strontium calcium oxide SrCa2O3 (P-3m1, #164), Se_{O} (next to 3 Ca and 3 Sr), substituted fraction x = 1/12 by DD-PBE0 => theoretical largest E_g near the Fermi energy 5.036 eV, theoretical gap between the highest occupied and lowest unoccupied levels 5.036 eV
Bi2 Sb4 Se1 Te8 (P3m1, #156), Bi_{Te}^0 (site 3 of 8), 45-atom supercell by rVV10 => theoretical gap between the highest occupied and lowest unoccupied levels 0.000 eV
yttrium scandium aluminum oxide Y2ScAlO6 (R-3, #148), (11-20) surface, 8.2 Å slab by N12 => ionization energy 5.8 eV
beta-ZnP2 (P2_1/c, #14), Ga_{P} (site 3 of 4), substituted fraction x = 1/16 by DFT-r2SCAN => unit-cell parameter a 8.829 angstrom, lattice parameter b 7.410 angstrom, c-axis lattice parameter 7.555 angstrom, avg. dopant–NN distance (4 neighbors) 2.543 angstrom, volume change per atom 2.034 %